DFT results

| compound | space group | system | theory | E − E(Pm order, 62% unlike pairs) [meV atom⁻¹] |
|---|---|---|---|---|
| Al3SiCP2N | Pm, #6 | Pm ordered phase, 46% dissimilar pairs | HSE06 | 98.92 |